Computed values

NiPd3Se8 [C2/m], 2D sheet, 2 layers by PBEsol+DMFT => maximum long-time d-shell magnetic moment in the paramagnetic phase 0.097 Bohr magnetons, max. instantaneous d moment 1.101 Bohr magnetons, quasiparticle mass enhancement 1.089
Bi2Sb2Te3 [R-3m] by SCAN => calculated energy gap between occupied and unoccupied states 0.000 eV
W3Ti5Si8 [Pmm2], neutral Si vacancy (site 3 of 4), 32-atom cell by DFT (PBEsol) => average DOS within approximately ±0.4 eV of the Fermi level 0.622 states/eV per atom
Ge3La2SnZn4 [P-4m2], neutral Ge vacancy (VGe) (5-fold site), 30-atom cell, from the pure elements by r2SCAN+SOC => formation enthalpy 0.09 eV
Hf2CoGe2 [P4/mbm], (100) surface, 6.2 Å film by hybrid DFT (HSE06) => calculated band gap Eg 0.00 eV
BaO8P2Th [C2/c], neutral O vacancy (VO) (site 1 of 4), 48-atom cell, from the pure elements by DFT (PBEsol) => formation enthalpy 4.64 eV
Br6GeScTl [P312], (11-20) surface plane, 14.0 Å film by DFT (LDA) => CBM depth below vacuum 4.00 eV
Ir10La6Pd2Sb9Sc3 [P2], far pair by DFT (PBEsol) => average DOS within approximately ±0.4 eV of the Fermi level 0.632 states/eV per atom
Ca4Mg3 [R-3], neutral Ca interstitial (Ca_i), 28-atom cell by MS2 => average DOS within approximately ±0.4 eV of the Fermi level 0.813 states/eV per atom
CuFePt [Imm2], (100) surface plane, 5.4 Å film by DFT (PBEsol) => surface formation energy 2.27 J m⁻²
AlGa2O6Sc [C2/c], (001) surface plane, 10.3 Å film by DFT (PBEsol) => calculated smallest direct gap 2.699 eV
F6Li2Zr [P-31m], (11-20) surface plane, 7.5 Å film by DFT (PBEsol) => IP 7.69 eV
CoGeSm [Pnma], (100) surface plane, 3.6 Å film by DFT (PBEsol) (remark: doubtful) => average DOS within approximately ±0.2 eV of the Fermi level 3.696 states/eV per atom, spin polarization near the Fermi level 86.32 %, largest on-site spin moment 5.454 Bohr magnetons
BPd3 [Pnma] by DFT (LDA) => average DOS within approximately ±0.4 eV of the Fermi level 0.398 states/eV per atom
1T-PdSe2 [P-3m1], sheet, 2 layers by r2SCAN+D3(BJ) => average DOS within approximately ±0.2 eV of the Fermi level 0.410 states/eV per atom
NaLiTa2S4 [P-3m1], neutral Li-on-Na antisite, 72-atom cell by DD-RSH-CAM => calculated widest gap in the density of states around EF 1.269 eV, calculated energy gap between occupied and unoccupied states 1.269 eV
CuO6Ta2 [Imm2], (100) surface plane, 11.3 Å film by hybrid DFT (HSE06) => largest on-site spin moment 0.734 Bohr magnetons
CoI3 [R-3], 2D sheet, 3 layers by rVV10 => cleavage energy Ecl 0.35 J m⁻²
CMo2NTi2 [Imm2], (010) surface plane, 6.3 Å film by DFT (LDA) => workfunction 4.23 eV
GeNi6Pt [P-6m2], neutral antisite Pt on the Ni sublattice (PtNi) (site 2 of 2), 24-atom cell, from the pure elements by hybrid DFT (HSE06) (remark: doubtful: it includes the strain energy of another functional's geometry) => formation enthalpy 0.04 eV
As2At3PSr6 [C2/m] by DFT (PBEsol) => enthalpy of formation -1.43 eV/atom
Au2Cu [Pnma], (100) surface plane, 8.3 Å film by BLYP => average DOS within approximately ±0.2 eV of the Fermi level 0.314 states/eV per atom
Ga7LaZn5 [C2], neutral Ga vacancy (VGa) (next to 5 Ga, 2 La and 5 Zn), 26-atom cell, from the pure elements by DFT (r2SCAN) (remark: doubtful) => formation enthalpy -0.20 eV
Sc3Zr [P-6m2], (11-20) surface, 8.1 Å film by DFT (PBEsol) => average DOS within approximately ±0.2 eV of the Fermi level 1.779 states/eV per atom